| formula | symmetry | functional | remark | result |
|---|---|---|---|---|
| trigonal CdHgZn4Se6 | P3m1 | PET-OMAD-S+D3(BJ) (machine-learned potential) | - | elastic constant C44 17.91 GPa; Poisson's ratio (Hill average) 0.347; longitudinal speed of sound in a polycrystal 3.828 km/s; transverse speed of sound in a polycrystal 1.852 km/s; elastic Debye temperature 216.3 K |
| trigonal Rb2NaMnH6 | P-3m1 | SevenNet-0 (machine-learned potential) | - | elastic constant C44 6.10 GPa; Poisson's ratio (Hill average) 0.208; longitudinal speed of sound in a polycrystal 2.849 km/s; transverse speed of sound in a polycrystal 1.729 km/s; elastic Debye temperature 216.7 K |
| tetragonal ordered ScTe0.5S0.5 | P4/mmm | PET-OMAD-S (machine-learned potential) | - | elastic constant C44 20.34 GPa; Poisson's ratio (Hill average) 0.297; longitudinal speed of sound in a polycrystal 5.340 km/s; transverse speed of sound in a polycrystal 2.868 km/s; elastic Debye temperature 345.4 K |
| Fr2PdF6 | Fm-3m | r2SCAN meta-GGA | - | elastic constant C44 6.70 GPa; Poisson's ratio (Hill average) 0.336; longitudinal speed of sound in a polycrystal 2.159 km/s; transverse speed of sound in a polycrystal 1.074 km/s; elastic Debye temperature 129.1 K |
| trigonal MgBeMn4Se6 | P3m1 | SevenNet-0 (machine-learned potential) | - | elastic constant C44 14.04 GPa; Poisson's ratio (Hill average) 0.357; longitudinal speed of sound in a polycrystal 4.151 km/s; transverse speed of sound in a polycrystal 1.959 km/s; elastic Debye temperature 225.1 K |
| rhombohedral Pt6Ga8Si | R-3 | PET-MAD-S 1.6 (machine-learned potential) | - | elastic constant C44 49.98 GPa; Poisson's ratio (Hill average) 0.363; longitudinal speed of sound in a polycrystal 4.089 km/s; transverse speed of sound in a polycrystal 1.896 km/s; elastic Debye temperature 251.0 K |
| tetragonal Mn2AlInN | P4/mmm | SevenNet-l3i5 (machine-learned potential) | - | elastic constant C44 15.51 GPa; Poisson's ratio (Hill average) 0.387; longitudinal speed of sound in a polycrystal 4.380 km/s; transverse speed of sound in a polycrystal 1.883 km/s; elastic Debye temperature 273.4 K |
| hexagonal Mo2WN | P63/mmc | SevenNet-0 (machine-learned potential) | - | elastic constant C44 46.15 GPa; Poisson's ratio (Hill average) 0.413; longitudinal speed of sound in a polycrystal 5.248 km/s; transverse speed of sound in a polycrystal 2.016 km/s; elastic Debye temperature 287.6 K |
| TiRu5CoAl5 | I-4m2 | PET-OMat-S (machine-learned potential) | - | elastic constant C44 105.5 GPa; Poisson's ratio (Hill average) 0.283; longitudinal speed of sound in a polycrystal 6.496 km/s; transverse speed of sound in a polycrystal 3.575 km/s; elastic Debye temperature 498.5 K |
| SrAuS2 | R-3m | MACE-MPA-0 (machine-learned potential) | doubtful: the cell's symmetry or starting geometry may have kept it from a lower structure | elastic constant C44 3.08 GPa |
| trigonal Ca6Pt2Au | P-31m | PET-OMat-S (machine-learned potential) | - | elastic constant C44 15.49 GPa; Poisson's ratio (Hill average) 0.308; longitudinal speed of sound in a polycrystal 2.948 km/s; transverse speed of sound in a polycrystal 1.552 km/s; elastic Debye temperature 161.3 K |
| tetragonal Ag2ScGaS4 | I-42m | MACE-MPA-0 (machine-learned potential) | - | elastic constant C44 19.07 GPa; Poisson's ratio (Hill average) 0.391; longitudinal speed of sound in a polycrystal 4.198 km/s; transverse speed of sound in a polycrystal 1.773 km/s; elastic Debye temperature 208.7 K |